formula; system; functional; remark; result
the reaction O2* → 2 O* on Ru(10-15) precovered with 5.9 C2H5 per nm²; 1.35 nm² cell; optB88-vdW//rev-vdW-DF2; "the same calculation in rev-vdW-DF2 missed its lab check on clean surfaces' barriers; the layer rearranges into a lower form than its reference; the layer has a lower arrangement that the search missed; the layer rearranges into a higher form than its reference, and a lower one may exist; the search may have missed a lower arrangement of the layer"; ETS − E(separately adsorbed products) 3.58 eV
loss of one O atom from adsorbed MoO₂Cl to the Mo(110) surface, leaving MoOCl* and O*, at an oxygen precoverage of 8.0 atoms per nm²; 1.12 nm² of surface per periodic cell; r2SCAN+rVV10//rev-vdW-DF2; "the same calculation in rev-vdW-DF2 missed its lab check on clean surfaces' barriers; the barrier may be too high, as the path starts above the reactants' lowest state; the saddle has no imaginary mode on a rigid slab; the layer rearranges into a higher form than its reference, and a lower one may exist"; "ETS − E(separately adsorbed products) 0.67 eV; transition-state energy relative to that on the clean surface, both referenced to the gas phase 1.58 eV"
the reaction HCl* → Cl* + H* on Si-terminated tetragonal MoSi2(112) precovered with 4.8 Si per nm²; 1.24 nm² cell; r2SCAN+rVV10//rev-vdW-DF2; "the same calculation in rev-vdW-DF2 missed its lab check on clean surfaces' barriers; an adsorbed state may be short-lived"; ETS − E(separately adsorbed products) 1.94 eV
the reaction SiH2Cl2* → SiHCl2* + H* on Si-terminated CoSi2(111) precovered with 6.3 CH2CHCH2 per nm²; 1.12 nm² cell; rev-vdW-DF2; "this method missed its lab check on clean surfaces' barriers; the surface itself rearranges; an adsorbed state may be short-lived; the search may have missed a lower arrangement of the layer; the barrier may be too low, as DFT didn't follow the whole path; a lower path may have been missed"; ETS − E(separately adsorbed products) 0.69 eV
the reaction H2* → 2 H* on Rh(111) precovered with 2.5 (Cp) per nm²; 1.57 nm² cell; RPBE//rev-vdW-DF2; the top lies below the separated reactants or products; "ETS − E(separately adsorbed products) 0.60 eV; ETS − E(gas-phase reactant) 0.07 eV"
C₂H₂(ads) → 2 CH(ads) on Ir(111) with 23.3 preadsorbed B atoms per nm²; 1.03 nm² of surface per periodic cell; r2SCAN+rVV10//rev-vdW-DF2; "the same calculation in rev-vdW-DF2 missed its lab check on clean surfaces' barriers; the surface itself rearranges; the layer rearranges into a lower form than its reference; the saddle has no imaginary mode on a rigid slab; the layer rearranges into a higher form than its reference, and a lower one may exist; the search may have missed a lower arrangement of the layer"; ETS − E(separately adsorbed products) 2.62 eV
the reaction Si2H6* → SiH3SiH2* + H* on Si-terminated C54-TiSi2(111) precovered with 10.3 Cl per nm²; 1.36 nm² cell; r2SCAN+rVV10//rev-vdW-DF2; "the same calculation in rev-vdW-DF2 missed its lab check on clean surfaces' barriers; the surface itself rearranges; the layer rearranges into a lower form than its reference; an adsorbed state may be short-lived; the layer rearranges into a higher form than its reference, and a lower one may exist; the layer has a lower arrangement that the search missed; the barrier may be too high, as the path starts above the reactants' lowest state; counts from the reactant's rearranged layer; the top may be too high, as its layer is in a higher form than the reactant's; may include a further rebuilding of the surface"; ETS − E(separately adsorbed products) 2.04 eV
the reaction Ni(Me-amd)2* → Ni(Me-amd)* + Me-amd* on Al/Ni-terminated NiAl(110) precovered with 4.9 CN per nm²; 1.64 nm² cell, Me-amd: N,N'-dimethylacetamidinate; rev-vdW-DF2; "this method missed its lab check on clean surfaces' barriers; the saddle has no imaginary mode on a rigid slab; the barrier may be too low, as DFT didn't follow the whole path"; "ETS − E(separately adsorbed products) 1.71 eV; ETS − E(gas-phase reactant) -2.75 eV"